Compound & Symmetry & Case & Functional & Remark & Result \\
\hline
bcc Tl & - & r2SCAN structure & LAK & the lattice has imaginary phonons at 295 K in one or more functionals & mean Fermi velocity 13.5 ×10⁵ m/s \\
bare W(110) & - & reaction MoCl5 → MoCl4* + Cl* at a full inhibitor layer of isopropanol (bound by iPrOH → C3H7O* + ½ H2; 4.0 per nm²), less one molecule per cell,, 1.48 nm² cell, gas at 10 Pa & transition-state theory on optB88-vdW//r²SCAN+rVV10 & not checked against measurements; from a constrained structure, not a true saddle; the inhibitors move aside, over an unknown barrier; with estimated vibrations & log10 of the reaction probability per collision (400 °C) 0.0 \\
pristine Mo(110) & - & bis(diethylamino)silane adsorbed on a full inhibitor layer of butanethiol (bound by BuSH → C4H9S* + ½ H2; 5.9 per nm²), less one molecule per cell,, 1.54 nm² cell, gas at 10 Pa & transition-state theory on optB88-vdW//r²SCAN+rVV10 & not checked against measurements; with estimated vibrations & log10 of the equilibrium fractional coverage by the intact molecule, ignoring reactions (250 °C) -8.3 \\
one Ge atom filling a single Ni vacancy 4.3 Å beneath the Al-terminated (100) facet of NiAl & - & - & BEEF-vdW on rescaled rev-vdW-DF2 geometries & the same calculation in rev-vdW-DF2 missed its lab check on pure metals; the clean slab may be magnetic; run without spin, though it may be magnetic & substitution energy (Ge taken from solid Ge, Ni returned to ferromagnetic solid Ni) 2.57 eV \\
added fluorine atom in amorphous WN & - & in one cell, at the highest saddle of the easiest endless path, with nearby atoms W 2.05, N 2.26, N 2.30, W 2.40, W 2.45 Å away & DFT-r2SCAN & a learned potential made the glass & imaginary vibrational frequency of F in the fixed host (lowest of three modes) 53 cm⁻¹; vibrational frequency of F in the fixed host (middle of three modes) 410 cm⁻¹; vibrational frequency of F in the fixed host (highest of three modes) 476 cm⁻¹ \\
bare RuAl(110) & - & surface Al atom (bonded to 6 Ru and 4 Al, and to F and C of the adsorbate; level with the adsorbate-free surface's top heavy atom) beside reacted hexafluorobutadiene (split into 3 × F (on Al and Ru) and C4F3 (on Al and Ru)), coverage 1.00 per nm² & r²SCAN ΔSCF on r²SCAN+rVV10 geometries & its lab check passed, but had no case like this; its calibration, in a metal, may not carry over; other products may be lower & core-level Al 2p3/2 binding energy (from the Fermi level, calibrated to one measured line) 72.82 eV \\
β-Si3N4 & P63/m & interstitial Fe, charge +2, spin 2, about Ci symmetry, nucleus: Fe with 6 N at 2.38 Å, part of the defect and with the most spin & DFT-HSE06 & - & net spin on the atom (in its Voronoi cell) 3.734 electrons; net s spin on the atom (in its PAW sphere) 0.023 electrons; net p spin on the atom (in its PAW sphere) 0.013 electrons; net d spin on the atom (in its PAW sphere) 3.607 electrons \\
gas-phase reaction ZrF3 → ZrF2 + F & - & - & PBE0-D3(BJ) & - & Zr-F distance to the leaving ligand in the reactant 1.900 Å; total Wiberg-Mayer bond order to the leaving ligand 0.84; relaxed force constant of the bond that breaks 390 N/m; Bader charge on the leaving ligand in the reactant -0.72 e; electronic dissociation energy to unrelaxed fragments 666 kJ/mol \\